{"formula": "hafnium carbide (HfC)", "sg": "I4/mmm, #139", "case": "P-on-C substitution, 25% P doping, +1% biaxial strain in the (001) plane", "xc": "PBEsol", "unit-cell parameter a [Å]": 3.289, "unit-cell edge length c [Å]": 4.781, "avg. dopant–NN distance (6 neighbors) [Å]": 2.390, "per-atom volume change ΔV/V0 [%]": 4.076}
{"formula": "1T-Sc2CCl2", "sg": "P-3m1, #164", "case": "two-dimensional structure, thickness 1 layer", "xc": "HSEsol", "theoretical band gap [eV]": 1.66}
{"formula": "MoWSi4", "sg": "Pmmn, #59", "case": "neutral B in an interstitial position, supercell of 24 atoms", "xc": "PBE", "maximum atomic displacement in the host lattice [Å]": 0.267}
{"formula": "Ge5Si", "sg": "P3m1", "case": "(11-20) surface, 4.0 Å film, hydrogen-capped", "xc": "PBEsol", "IP [eV]": 4.95}
{"formula": "zinc metastannate (ZnSnO3)", "sg": "C2/m, #12", "xc": "PBEsol+D3", "electron effective mass m* [m₀]": 0.15}
{"formula": "Tl3Br2I", "sg": "P-6m2, #187", "case": "(11-20) slab, 9.1 Å thick layer", "xc": "HSE03", "E_vac − E_CBM [eV]": 2.59}
{"formula": "ZnLaO2", "sg": "P4/mmm, #123", "xc": "r2SCAN", "volume per atom [Å3/atom]": 13.9}
{"formula": "ZnMg2S3", "sg": "Immm, #71", "case": "Au-on-Zn substitution, sublattice concentration 1/5", "xc": "PBE", "energy of substitution [eV]": 1.95}
{"formula": "chalcopyrite silver aluminum telluride", "xc": "PET-OMAD-S (machine-learned potential)", "incompressibility [GPa]": 47}
{"formula": "MoP", "sg": "P3m1", "case": "neutral P vacancy, 36-atom cell", "xc": "r²SCAN+rVV10", "average DOS within approximately ±0.4 eV of the Fermi level [states/eV per atom]": 0.486}
{"formula": "Zn3Cd2S5", "sg": "Cm, #8", "case": "neutral Zn vacancy (site 1 of 3), supercell of 30 atoms", "xc": "PBE", "mean radial shift ⟨Δr⟩ of the defect's first neighbours (negative if inward) [Å]": 0.039, "maximum atomic displacement in the host lattice [Å]": 0.232}
{"formula": "Zn4S3Se", "sg": "P3m1", "case": "As substituting for Se (site 1 of 2), 25% As", "xc": "PBE", "unit-cell parameter a [Å]": 3.879, "unit-cell edge length c [Å]": 25.67, "avg. dopant–NN distance (4 neighbors) [Å]": 2.497, "per-atom volume change ΔV/V0 [%]": -0.135}
{"formula": "W2S3Se", "sg": "Cm, #8", "case": "two-dimensional structure, 3 layers thick", "xc": "PBE+D3(BJ)", "remark": "doubtful", "E_vac − E_CBM [eV]": 4.77}
{"formula": "TaV4", "case": "(110) film, about 8 Å thick ({321} on the underlying cubic axes), with Nb for the outermost V", "xc": "PBEsol", "work function φ [eV]": 4.05}
{"formula": "MoVSeTe3", "sg": "P3m1", "case": "neutral V vacancy, 24-atom cell, from the pure elements", "xc": "LDA", "remark": "doubtful: it includes the strain energy of another functional's geometry", "defect formation enthalpy ΔHf [eV]": 1.95}
{"formula": "GaIn3As2Sb2", "sg": "Pm, #6", "case": "neutral In self-interstitial, supercell of 32 atoms", "xc": "LDA", "average DOS within approximately ±0.4 eV of the Fermi level [states/eV per atom]": 0.400}